When orthorhombic Cd1 Cs2 O7 P2 in Pnma is calculated with DFT (r2SCAN), the density ρ is 4.04 g/cc.
When tetragonal Ga2 Pt1 Ru1 in P4/mmm is calculated with DFT (r2SCAN), the ruthenium 4d density of states at the Fermi energy per eV per ruthenium atom is 0.49, the platinum 5d density of states at the Fermi energy per eV per platinum atom is 0.11, the gallium 4s density of states at the Fermi energy per eV per gallium atom is 0.062 and the gallium 4p density of states at the Fermi energy per eV per gallium atom is 0.10.
When Ba2Au3Sb in Fmmm is calculated with DFT (r2SCAN), the DOS(E_F) (with SOC) is 0.34 per eV per atom.
We ran DFT (r2SCAN) on monoclinic C2 Cs2 K1 O6 in C2/m and found that its ⟨V_Bader⟩(Cs) is 35.0 Å3, its ⟨V_Bader⟩(K) is 19.3 Å3, its ⟨V_Bader⟩(C) is 3.1 Å3 and its ⟨V_Bader⟩(O) is 17.4 Å3.